DFT results

Calculations on gaseous Ta(NEt2) (name: (diethylamido)tantalum) with B2GP-PLYP-D3(BJ)//ωB97X-D3(BJ) (remark: not checked against measurements; spin-contaminated) yield an electron affinity (vertical) of 0.02 eV, an EA_ad of 0.10 eV and a VDE (anion) of 0.18 eV.

With B2GP-PLYP-D3(BJ)//ωB97X-D3(BJ), we obtain for the gas-phase dissociative ionization e⁻ + TeMe(vinyl) → Te(vinyl) + CH3⁺ + 2 e⁻ (remark: not checked against measurements) a thermochemical onset at 0 K of 11.95 eV.

With r2SCAN+rVV10, we obtain for the 8-cation-layer α-Al2O3(0001) slab (corundum, R-3c) in vacuum (indexing cell 4.8 Å × 4.8 Å × 13.0 Å, H2O uptake of 3 per 20 Å² per side) (remark: not checked against measurements) an ECoN in cation layer 1 from the surface (mean of both sides) of 5.7, an ECoN in cation layer 2 from the surface (mean of both sides) of 5.8, an ECoN in cation layer 3 from the surface (mean of both sides) of 5.8 and an ECoN in cation layer 4 from the surface (mean of both sides) of 5.8.

With HSE06-D3(BJ)//r2SCAN+rVV10, we obtain for the reaction Si(nBu)(OH)3 → C4H11O3Si* + H* (by O-H scission, opening one of the surface's Si-N bonds; Si(nBu)(OH)3 = butyltrihydroxysilane) on amorphous Si3N4 with 4.3 NH2 and 4.3 NH per nm² (1.16 nm² cell) (remark: not checked against measurements; its edge-sharing tetrahedra may be unusually reactive; one patch of a glass that a learned potential made; the slab has a lower form) a reaction energy from the separated reactants to the adsorbed products, with the surface annealed of -2.11 eV.